HSE06 hybrid DFT run on interstitial Si near the interface of SiO2 on Si(001) (model 3), 5.4 Å into the Si from interface 1, bonded to 4 Si at charge +2, bonded to 4 Si at charge -1 (remark: one site in one model; a metastable level; the defect moves or rebonds away from this site; its depth differs with its charge; this method missed its lab check) finished: +1/0 trap level above the silicon valence band edge = 0.47 eV, Ec − E(+1/0), Si = 0.66 eV, E(+1/0) − EV, with EV of amorphous SiO2 = 3.88 eV, trap depth below the conduction band of amorphous SiO2, +1/0 transition = 3.59 eV
HISS run on interstitial H near the interface of HfO2/SiO2 on Si(110), 6.5 Å into the Si from interface 1, the upper (110) face of Si against SiO2, bonded to 2 Si at charge +1, bonded to 1 Si at charge -1 (remark: one site in one model; the same calculation in HSE06 missed its lab check) finished: +1/-1 trap level above the silicon valence band edge = 1.06 eV
r2SCAN meta-GGA run on single Si vacancy in the near-interface region of Si4O5N2 on (001)-oriented Si, 2.1 Å into the Si from interface 1, Si coordination 4 (remark: one site in one model; a nearby site is lower; a lower state of another sort isn't counted; a broken-symmetry spin state; the same calculation in HSE06 missed its lab check) finished: 0/-1 trap level above the silicon valence band edge = 0.59 eV
HISS run on interstitial O in the HfO2/Si(001) interface region, 0.7 Å into the Si from interface 1, the upper (001) face of Si against HfO2, bonded to 2 Si at charge 0, bonded to 1 Hf + 2 Si at charge -2 (remark: one site in one model; one charge is only metastable; not converged with the cell's size; the same calculation in HSE06 missed its lab check) finished: 0/-1 trap level above the silicon valence band edge = 2.89 eV
HISS run on interstitial H in the Si3N4/Si(111) interface region, depth 2.4 Å in Si (interface 2), bonded to 1 Si in charge state +1 and to 1 Si in charge state -1 (remark: one site in one model; one charge is only metastable; the same calculation in HSE06 missed its lab check) finished: +1/0 trap level above the silicon valence band edge = 1.98 eV, +1/-1 trap level above the silicon valence band edge = 1.67 eV
TASK run on interstitial H near the interface of ZrO2/SiO2 on Si(001), 2.1 Å into the amorphous SiO2 from interface 2, the first interface of SiO2 with ZrO2, bonded to 1 O at charge +1, bonded to 1 Zr at charge -1 (remark: one site in one model; one charge is only metastable; the same calculation in HSE06 missed its lab check) finished: +1/0 trap level above the silicon valence band edge = 2.38 eV, 0/-1 trap level above the silicon valence band edge = -2.25 eV